{"formula": "PtCuIn4", "sg": "P4/mmm", "case": "(001)-oriented surface, top layer a half layer of Cu, then 2 In", "xc": "r2SCAN", "work function [eV]": 4.17}
{"formula": "paraelectric Sn2P2S6", "case": "(011)-oriented surface, top layer SnS, then 2 S, from the bulk band edges", "xc": "HSE06", "E_vac − E_CBM [eV]": 3.81}
{"formula": "ordered Ga0.2Al0.8P", "sg": "Imm2", "case": "(010)-oriented surface, top layer AlP, then AlP and GaP, from the bulk band edges", "xc": "r2SCAN", "E_vac − E_CBM [eV]": 3.94}
{"formula": "Ca2V3O8", "sg": "C2/m", "case": "neutral vacancy on the calcium sublattice (v_Ca), at the Ca-rich extreme", "xc": "r2SCAN+U", "formation energy [eV]": 7.19}
{"formula": "Cu2HgGeSeS3", "sg": "Cm", "case": "(11-1) surface, ending in half a plane of Hg over S and Cu, from the bulk band edges", "xc": "HSE06", "IP [eV]": 5.55}
{"formula": "monoclinic Ni4B3", "case": "(11-1)-oriented surface, top layer Ni, then 2 Ni", "xc": "r2SCAN", "displacement of surface nickel atoms away from the middle of the slab [Å]": -0.09}
{"formula": "Ag3AsO4", "sg": "P-43n", "xc": "r2SCAN", "ΔE_hull [meV/atom]": 9, "cohesive energy per atom [eV/atom]": 3.60, "crystal density [g/cm^3]": 6.64, "lab value": "density 6.66 g/cm³ (298 K)"}
{"formula": "open-framework Si (Si24)", "case": "(010)-oriented surface, top layer Si, then Si, from the bulk band edges", "xc": "HSE06", "E_vac − E_CBM [eV]": 3.89, "lab value": "Si (diamond, Fd-3m): electron affinity 4.05 eV (300 K)"}